{"formula": "orthorhombic ordered Sc₀.₅Ga₀.₅YN₂", "sg": "Cmmm, No. 65", "xc": "SevenNet-l3i5 (machine-learned potential)", "Hill-averaged shear modulus GH [GPa]": 90.11, "modulus of elasticity (Hill average) [GPa]": 228.4, "Voigt-Reuss-Hill Poisson ratio ν_VRH": 0.267, "longitudinal wave speed cL in a polycrystal [km/s]": 7.171, "polycrystalline transverse sound velocity [km/s]": 4.043, "Debye temperature from elastic constants [K]": 567.7}